Calculated properties

Ir(100) with one Ir atom 3.8 Å below the surface replaced by O, O relaxes off the site | rev-vdW-DF2 (remark: this method missed its lab check on pure metals; the real surface reconstructs, unlike this one) | substitution energy (O taken from gaseous H2O minus H2, Ir returned to solid Ir): 4.35 eV
Nb- and N-doped o-ZrO2 (Pca2₁), Nb on 6.25% of cation sites and N on 3.12% of anion sites, stress-free, one quasi-random Zr30Nb2O62N2 cell | hybrid DFT (HSE06) (remark: not checked against measurements) | calculated band gap (counting any defect levels): 4.6 eV
otherwise H-saturated Si(110), reaction Si2H6(g) → SiH3* + SiH3* (dissociative adsorption; SiH3 goes to the Ge atom and SiH3 to the Si atom) at two bonded surface atoms (bare Si and bare Ge), 1.25 nm² cell | transition-state theory on HSE06-D3(BJ)//r²SCAN+rVV10 with a ωB97M-V cluster correction (remark: r2SCAN+rVV10 missed its lab check on barriers) | log10 of the rate constant of crossing the barrier in s⁻¹ (from the adsorbed state, 800 °C): 8.8 | log10 of the rate constant of crossing the barrier in s⁻¹ (from the adsorbed state, 1000 °C): 9.3
the reaction CH3CH* + O* → CH3C* + OH* on Mo(110) | harmonic transition-state theory on r²SCAN+rVV10//rev-vdW-DF2 (remark: the same calculation in rev-vdW-DF2 missed its lab check on barriers) | log10 of the forward rate constant in s⁻¹ (200 °C, per site at unit coverages): 1.7 | log10 of the forward rate constant in s⁻¹ (300 °C, per site at unit coverages): 3.7 | log10 of the forward rate constant in s⁻¹ (400 °C, per site at unit coverages): 5.1 | log10 of the backward rate constant in s⁻¹ (300 °C, per site at unit coverages): 6.0
TaC in Fm-3m, Ru on Ta's site | RPBE on r²SCAN geometries (remark: not checked against measurements) | solution energy (against bulk Ru and bulk Ta): 3.11 eV
alpha-quartz O2Si in P3221, #154, B-H pair (B(Si)–H(i)), charge -1, spin 1/2, about C1 symmetry, nucleus: O with 2 Si at 1.60 to 1.61 Å, 2.38 Å from the atom with the most spin | r²SCAN on HSE06 geometries (remark: this charge is never the stable one; in a test radical the isotropic part was over 25% off the all-electron value) | isotropic ¹⁷O hyperfine coupling a: -28.2 MHz | axial ¹⁷O hyperfine coupling b (A∥ = a + 2b): -3.93 MHz
thermal ALD of MoSi2 on Si-terminated tetragonal MoSi2(112) from Mo(N(CH3)2)4, then Si2H6, doses: 10 Pa for 2 s then 100 Pa for 10 s, with 5 s purges | a mean-field microkinetic model on optB88-vdW//rev-vdW-DF2 (worse than guessing on published processes) (remark: this model missed its lab check; growth from the precursor alone may be false; the model has no sink for the precursor's carbon, so any that stays limits growth; no sign that the precursor is stable; saturation is unsure, as dense layers rebuild the surface) | highest temperature of the ALD window (scanned from 50 to 400 °C): 175 °C
bare TiN(100) surface, reaction Hf(NO3)4 → HfN3O9* + NO3* (in which further bonds part too), 1.16 nm² cell, gas at 10 Pa | transition-state theory on rev-vdW-DF2//r²SCAN+rVV10 (remark: this method missed its lab check on sticking probabilities; a lower, reacted state exists; an upper limit; no saddle was found; other bonds change too; the adsorbed molecule has a nearly broken bond) | log10 of the net rate per site in s⁻¹, ignoring competing reactions (150 °C): 4.1 | log10 of the net rate per site in s⁻¹, ignoring competing reactions (250 °C): 4.0 | log10 of the net rate per site in s⁻¹, ignoring competing reactions (350 °C): 4.0 | log10 of the net rate per site in s⁻¹, ignoring competing reactions (450 °C): 4.0